(111)-oriented Al3Sc–F–Al3Sc sandwich with AuCu3-type leads and 3.5 interlayer atoms per nm², listed from the bottom up, close-packed rows parallel, the two leads aligned
functional: DFT (r2SCAN)
remark: an idealized interface
net Bader charge per unit area of the F: -3.2 e/nm²

junction of two bcc W(110) electrodes separated by F at 3.5 atoms per nm², listed from the bottom up, close-packed rows parallel
functional: DFT (r2SCAN)
remark: an idealized interface
net Bader charge per unit area of the F: -2.8 e/nm²

the C11b MoSi2(110) / 7.1 F atoms per nm² / C11b MoSi2(110) junction, listed from the bottom up, close-packed rows parallel
functional: DFT (r2SCAN)
remark: an idealized interface; a lower structure may exist
net Bader charge per unit area of the F: -5.7 e/nm²